Calculated properties

With LAK on r²SCAN geometries, we obtain for an O atom (bonded to 2 In and 1 Ga; 3.45 Å from the defect) at an O vacancy with two H 2.2 and 4.7 Å away (charge +2; as one H on metal and a hydroxyl; the missing O was bonded to 2 In, 1 Ga and 1 Zn; the metals nearest to the vacant site are Zn at 2.0 Å, Ga at 2.1 Å, In at 2.5 Å, In at 2.9 Å and Ga at 3.2 Å) in amorphous In-Ga-Zn-O (In:Ga:Zn = 1:2:1) (remark: such values missed their lab check; a learned potential made the glass) a quadrupole coupling C_Q of ¹⁷O of 4.53 MHz.
Calculations on vacancy-mediated Na diffusion in ScAl [Pm-3m] (substitutional on the Al site, paired with V_Al) with optB86b-vdW on r²SCAN geometries (remark: the same calculation in r2SCAN missed its lab check; the whole cell distorts, so it may depend on the cell's size; an upper bound) yield an activation energy of diffusion at a fixed vacancy concentration of 2.65 eV.